Simulation summary

Cmcm TiSi2(021) on P63/m LaBr3(10-10)
functional: r²SCAN+rVV10 with HSE06 band edges
remark: this method failed a lab check: a barrier's change between two metals on one substrate
electron barrier: 1.46 eV
hole barrier: 2.95 eV

interface between amorphous Sc2O3 and GaN
functional: DFT (r2SCAN)
remark: a learned potential made the glass
insulator density: 3.46 g/cm³
insulator's optical permittivity: 4.00

trigonal FeCo3Al2 in P-3m1, No. 164
functional: DFT (r2SCAN)
density: 7.01 g/cm³
energy above competing phases: 26 meV/atom
cohesive energy: 4.75 eV/atom
states at Fermi level: 0.34 per eV per atom

cubic Ba2MgWO6 (110)/cubic ZrOS (110) junction
functional: r²SCAN+rVV10
work of separation: 1.63 J/m²
shortest distance across: 2.09 Å
interface dipole: -1.61 eV

trigonal Ni2In3 (0001)/rhombohedral Al4C3 (0001) contact
functional: r²SCAN+rVV10 with HSE06 band edges
remark: this method failed a lab check: a barrier's change between two metals on one substrate
electron barrier: 0.772 eV
hole barrier: 1.37 eV

trigonal Pr2O3 (0001)/hexagonal MoTe2 (0001) junction
functional: r²SCAN+rVV10 with HSE06 band edges
remark: 4f levels left out
valence offset (film less substrate): -1.16 eV
conduction offset (film less substrate): 2.83 eV

hexagonal TaB2 (0001)/orthorhombic V2MoO8 (010) junction
functional: r²SCAN+rVV10
remark: this method failed a lab check: work of separation
work of separation: 3.94 J/m²

cubic BP (111)B/hexagonal WSe2 (0001) junction
functional: r²SCAN+rVV10
work of separation: 0.435 J/m²
shortest distance across: 3.45 Å
interface dipole: 0.599 eV

PtS2 on Mo0.5W0.5S2
functional: r²SCAN+rVV10 with HSE06 band edges
electron barrier from the lower sheet into the upper: -0.264 eV

HfO2 (010) [Pbca]/monoclinic Y2MoO6 (010) junction
functional: r²SCAN+rVV10
work of separation: 3.05 J/m²
shortest distance across: 1.98 Å
interface dipole: 0.454 eV

rhombohedral La2GeI2 (0001)/cubic GaSb (111)B junction, lattice match 2
functional: r²SCAN+rVV10 with HSE06 band edges
valence offset (film less substrate): -0.207 eV
conduction offset (film less substrate): -0.185 eV

Ru2Si on BeTe(110)
functional: r²SCAN with HSE06 band edges
remark: this method failed a lab check: a barrier's change between two contacts on one III–V crystal; this method failed a lab check: a barrier's change between two nitrides or other such compounds on Si or Ge
electron barrier: 1.31 eV
hole barrier: 1.10 eV

monoclinic BeSnAsP in Cc, No. 9
functional: hybrid DFT (HSE06)
complexity factor of the electrons in HSE06: 3.4
electron mass in HSE06, in the lightest direction: 0.24 mₑ
electron mass in HSE06, in the heaviest direction: 1.90 mₑ
least vertical distance from the electrons' band to the next, near its edge, in HSE06: 0.05 eV
assured complexity factor of the electrons in HSE06: 3.4
assured density-of-states mass of the electrons in HSE06: 0.78 mₑ

cubic Rh (100)/rhombohedral NaYS2 (10-14) junction, lattice match 3
functional: r²SCAN+rVV10
shortest distance across: 2.37 Å
interface dipole: 1.98 eV

AlOCl on BiClTe
functional: r²SCAN+rVV10
binding energy: 9.85 meV/Å²
spacing: 3.62 Å
interface dipole: -0.0895 eV

orthorhombic MoP2 (111)/orthorhombic Sb2Se3 (100) junction
functional: r²SCAN+rVV10
shortest distance across: 2.35 Å
interface dipole: -0.0286 eV